Computed values

the reaction HCl* → Cl* + H* on Si-terminated IrSi(011) (axes b < a < c) precovered with 5.1 OH per nm² (slab cell with a surface area of 1.57 nm²) was studied in RPBE//rev-vdW-DF2, where its intrinsic activation energy of the surface step, from the adsorbed reactant equals 0.34 eV, its reverse reaction barrier with respect to separately adsorbed products equals 0.67 eV and its transition-state destabilisation relative to the clean surface, both energies referenced to the gas (positive = less stable) equals 0.09 eV. the aqueous cleavage of the Si-Si bond of SiH-Si at a corner of a ten-atom cage cut from silicon and capped with H, as on a (111) face (a cluster model of silicon) by acid hydrolysis with H3O⁺ (direct reaction in 1 M etchant without forming an adduct, 3 extra explicit solvent waters) was studied in PBE0-D3(BJ)/SMD//B3LYP-D4 (remark: this method missed its lab check; probably too high, as the hydronium must stay beside the bond), where its complexation free energy at 25 °C (reactant complex minus separated reactants) equals 33.5 kJ mol⁻¹, its ΔG(TS) relative to separated reactants (Si–O formation, Si–Si scission, H transfer, 25 °C) equals 195.3 kJ mol⁻¹ and its ΔG(separated reactants → product complex) at 25 °C equals 22.7 kJ mol⁻¹. Within CCSD(T)//ωB97X-D3(BJ), the gas-phase reaction MoHCl4 + H2 → MoH2Cl3 + HCl (remark: the same calculation in ωB97M-V missed its lab check on activation energies; a lower saddle may exist; its basis overbinds saddles with such heavy atoms, so the barrier is probably too low) is found to have a Δ‡H at 298 K (doublet PES, referenced to separated reactants) of 90.0 kJ mol⁻¹. The recoil ejection of AlCl from the surface of initially unterminated α-Al2O3(0001) carrying O-to-2 Cl replacements at 2.9 per nm² (kick along the outward normal to the group fragment of 1 Al and 1 Cl as a whole, which has 2 Al-O and 2 Al-Cl bonds to the surface and whose Al lies 1.64 Å below the highest atom, 1.37 nm² cell at 0 K) was studied in DFT (r2SCAN), where its mean Al-O bond length between it and the substrate before the kick equals 1.81 Å, its mean Al-Cl bond length between it and the substrate before the kick equals 2.44 Å, its pre-kick Al-Cl bond length in the group equals 2.13 Å, its net charge of the group from Bader analysis before the impulse equals 1.65 e, its pre-recoil Bader charge QB of the Al that receives the kick equals 2.44 e and its mean partial charge from Bader analysis on the chlorine attached to it before momentum transfer equals -0.81 e. Within r2SCAN on HSE06 geometries, F on O's site next to F on O's site in cubic Y2O3 (space group Ia-3) (charge -1, spin 1/2, about C1 symmetry, nucleus: F with 4 Y at 2.34 to 2.49 Å and 1 F at 2.49 Å, part of the defect, 2.34 Å from the atom with the most spin) (remark: in a test radical the isotropic part was over 25% off the all-electron value) is found to have a ¹⁹F isotropic hfc constant of 2.67 MHz and a ¹⁹F dipolar hyperfine coupling T (A∥ = A_iso + 2T) of 1.83 MHz. the oxidation of the Ge–Si bond in SiGe (modeled by the cluster GeH2(OH)-SiH3) by H2O2 combined with HF in aqueous solution (3 extra explicit H2O, preassociated etchant at 1 mol/L, multistep oxidation) was studied in ωB97M-V/SMD//B3LYP-D4 (remark: this method missed its lab check), where its complexation free energy at 25 °C (reactant complex minus separated reactants) equals 17.1 kJ mol⁻¹, its ΔG of the pre-cleavage intermediate measured from the separated reactants at 25 °C equals 21.3 kJ mol⁻¹, its Gibbs energy of the second transition state relative to the separated reactants (Ge-O forms, Si-O forms, Ge-Si breaks, O-O breaks and 2 H transfers, 25 °C) equals 78.7 kJ/mol and its ΔG(separated reactants → product complex) at 25 °C equals -436.9 kJ mol⁻¹. aqueous Si–C bond cleavage by H2O, assisted by NH3, in the low-k organosilicate model cluster Si(OH)F2-CH3 (3 additional explicit water molecules, 1 M etchant, associative mechanism) was studied in LC-ωPBE-D3(BJ)/SMD//B3LYP-D4 (remark: this method missed its lab check), where its Gibbs free energy barrier at 25 °C (largest rise from the reactants or any preceding minimum) equals 146.7 kJ mol⁻¹ and its log₁₀(k_TST/s⁻¹) per bond (25 °C, [etchant] = 1 M) equals -12.9. Within HSE06-D3(BJ) on r2SCAN+rVV10 geometries, a bilayer of SnSSe (Se-Sn-S from the bottom) on SnS2 in AbC CaB stacking (sites lettered from the bottom, anions in capitals, strained to a common lattice) (remark: not checked against measurements; sensitive to the layer spacing, which this method didn't relax) is found to have a ΔE relative to AbC AbC stacking of 118.15 meV per unit cell. Within B3LYP-D4/C-PCM, the Si(CH2SiH3)(OH)2-NHSiH3 cluster model of SiCN at the second transition state of silicon–nitrogen bond scission by H2PO4⁻ in aqueous medium (3 further explicit waters, etchant at 1 mol/L, associative path; at this point: Si-N breaks) is found to have a length of the Si–N bond to the leaving group of 2.504 Å and an imag. freq. (abs. value) of 98 1/cm. Within r2SCAN-D4//ωB97X-D3(BJ), the gas-phase ligand exchange Rh(C2H4)2(acac) + SiH2Cl2 → Rh(C2H4)2Cl + SiH2ClOC(CH3)(CHC(CH3)(O)) (acac: acetylacetonate) (remark: not checked against measurements; the saddle lies below the separated products) is found to have an enthalpy barrier at 298 K with respect to the free reactants on the singlet potential energy surface of 60.0 kJ mol⁻¹. the metathesis reaction MoH(O)2Br + AlH3 → MoH2(O)2 + AlH2Br in the gas phase was studied in CCSD(T)//ωB97X-D3(BJ) (remark: not checked against measurements), where its ΔrH(298 K) equals -2.3 kJ mol⁻¹. Within r2SCAN on HSE06 geometries, Ba substituting for Zr in monoclinic ZrO2 (space group P2_1/c, monoclinic) (charge -1, spin 1/2, about C1 symmetry, nucleus: Zr with 7 O at 2.05 to 2.23 Å, 2.19 Å from the atom with the most spin) (remark: this charge is never the stable one; the isotropic part is numerically unsure by about 3 MHz; the isotropic part lacks core polarization; in a test radical the isotropic part was over 25% off the all-electron value) is found to have an a_iso(⁹¹Zr) of 5.49 MHz. Fe substituting for Sc in C-type Sc2O3 (lattice site of multiplicity 8 and Wyckoff letter a, bonded to 6 O, bond lengths averaging 2.12 Å) was studied in DD-RSH-CAM (remark: this charge state isn't settled), where its minimum Fe–O interatomic distance in charge state +3 equals 1.94 Å, its iron displacement from the lattice site in the +3 charge state equals 0.23 Å, its minimum Fe–O interatomic distance in charge state 0 equals 2.06 Å, its iron displacement from the lattice site in the 0 charge state equals 0.00 Å, its minimum Fe–O interatomic distance in charge state -1 equals 2.17 Å and its iron displacement from the lattice site in the -1 charge state equals 0.00 Å. Within RPBE, a regular Si-N bond near the interface of nitrided SiO2 on the polar faces of 4H-SiC (0.3 Å into the amorphous SiO2 from interface 1, the Si face, (0001), of 4H-SiC against nitrided SiO2, total charge 0, reaction: Si-N + NH3 → Si-NH2 + H-N) (remark: one path at one site in one model; not checked against measurements) is found to have an energy change of the reaction (products minus reactants) of 1.93 eV. The reaction Et* → CH2=CH2* + H* (ligand's decomposition on a metal; following C2H6 → Et* + H) on uncovered Rh(111) surface (in-plane supercell area 0.99 nm²) was studied in transition-state theory on RPBE//r2SCAN+rVV10 (remark: its electronic state is in doubt; r2SCAN+rVV10's magnetism here may be an artefact), where its base-10 logarithm of the barrier-crossing rate constant in s⁻¹ at 100 °C equals 7.2, its base-10 logarithm of the barrier-crossing rate constant in s⁻¹ at 200 °C equals 8.4, its base-10 logarithm of the barrier-crossing rate constant in s⁻¹ at 300 °C equals 9.1 and its base-10 logarithm of the barrier-crossing rate constant in s⁻¹ at 400 °C equals 9.7. Within LAK on r2SCAN geometries, an O atom (bonded to 3 In and 1 Zn; 3.41 Å from the defect) at an O vacancy with one H 2.2 Å away (charge -1; as H on metal; the missing O was bonded to 2 In and 1 Zn; the metals nearest to the vacant site are In at 1.6 Å, In at 1.8 Å, Zn at 2.3 Å, In at 3.2 Å and In at 3.3 Å) in amorphous In-Zn-O with In:Zn = 1:1 (remark: such values missed their lab check; a learned potential made the glass; the structure isn't a minimum in HSE06; it may ionize in a larger cell; metals trap two of the electrons, and in HSE06 such forms are almost never as stable as charge +1; the sign means little, as η is near 1) is found to have a C_Q(¹⁷O) of -1.07 MHz. Within LAK on r2SCAN geometries, an O atom (bonded to 1 In and 2 Ga; 2.59 Å from the defect) at interstitial H (charge -1; as a hydroxyl; nearest metals Ga at 2.2 Å, Ga at 2.7 Å, Ga at 2.7 Å, Ga at 2.8 Å and In at 3.0 Å) in amorphous 1:4:1 indium-gallium-zinc oxide (remark: such values missed their lab check; a learned potential made the glass; metals trap two of the electrons, and in HSE06 such forms are almost never as stable as charge +1; includes a lasting rearrangement of the glass) is found to have a C_Q(¹⁷O) of 6.10 MHz. The reaction HfH* + 3 F* → Hf vacancy + HfHF3(g) at a top Hf atom (originally bonded to 6 F; already out on the surface, 6.3 Å from its lattice site) on fluorinated monoclinic HfO2(-111), with 18.3 F per nm² (in a rebuilt form of the surface, 1.31 nm² cell) was studied in r2SCAN+rVV10 (remark: not checked against measurements; the surface has many rebuilt forms, and lower ones may exist; the surface is metastable, as it has a lower form), where its desorption energy of the etching product equals 2.49 eV. C on O's site next to Ti on Hf's site in monoclinic HfO2 (space group P21/c) (charge -2, on the O site with 4 Hf at 2.14 to 2.25 Å, atom: Ti with 1 C at 1.91 Å and 6 O at 2.00 to 2.44 Å, part of the defect) was studied in HSE06 ΔSCF on r2SCAN geometries (remark: such values missed their lab check, which had only other elements), where its Ti 2p core-level binding energy shift relative to substitutional Ti on the Hf site in charge state 0 equals -2.72 eV. a single W adatom on Ta(110) with Pt in a quarter of its top layer was studied in transition-state theory on PBEsol with r2SCAN+rVV10's prefactor (remark: not checked against measurements; the added element's arrangement is assumed; the prefactor is assumed, and may be tenfold off), where its rate per path of the adatom exchange mechanism with a surface-layer atom at 25 °C equals 1.4e-08 s⁻¹, its rate per path of the adatom exchange mechanism with a surface-layer atom at 100 °C equals 0.00018 s⁻¹, its rate per path of the adatom exchange mechanism with a surface-layer atom at 250 °C equals 8.9 s⁻¹ and its rate per path of the adatom exchange mechanism with a surface-layer atom at 400 °C equals 3600 s⁻¹. Within DFT (r2SCAN), an ordered alloy with Sc on 1 of 16 W sites in W (space group Im-3m) (neutral W15Sc cell of symmetry Pm-3m) (remark: good to about 1 Å³) is found to have a (V_alloy − V_host) per Sc atom of 2.1 Å3. Within r2SCAN+rVV10, the band of the Hf-N stretch of NH2 bonded to Hf (mixed with the rock of NH2 bonded to Hf; one mode per cell) at the reacting site after the step O-HfI3* + NH3 → O-HfI2(NH2)* + HI (earlier: HfI4 binds at O-H and loses I as HI) on Q³ α-cristobalite SiO2(101) surface (4.9 SiOH nm⁻²) (1.6 nm² per periodic cell) (remark: such values missed their lab check in r2SCAN+rVV10; the product may have lower forms) is found to have an ω_harm of 597 1/cm and a ν̃_harm with H replaced by ²H of 536 1/cm. Within PBEsol ΔSCF on r2SCAN+rVV10 geometries, an Al atom (in C4H10AlO; bonded to O and C, and to 3 N of the surface) of the adsorbed product of the step AlMe2(OiPr) → AlMe(OiPr)* + Me* on pristine β-Si3N4(0001) (at a coverage of 0.67/nm²) (remark: not checked against measurements; the surface is metastable, as it has a lower form; the product may have lower forms) is found to have an Al 2p3/2 CLS (ref. Al bonded to O and 2 C in gas-phase DMAI) of 0.35 eV. A B-on-N antisite in c-BN (net magnetization 0 μB (q = +4), 1 μB (q = +3)) was studied in DFT (r2SCAN) (remark: one charge is never the lowest (negative U); an unsure charge correction; such values missed their lab check), where its structural relaxation energy of the q = +4 state from the atomic positions of the q = +3 state equals 1.50 eV, its HR factor, q = +4, starting at the q = +3 geometry equals 20, its effective vibrational energy ħΩ of the charge +4 state along the +4/+3 configuration coordinate equals 72 meV, its structural relaxation energy of the q = +3 state from the atomic positions of the q = +4 state equals 1.71 eV, its HR factor, q = +3, starting at the q = +4 geometry equals 23 and its effective vibrational energy ħΩ of the charge +3 state along the +4/+3 configuration coordinate equals 71 meV.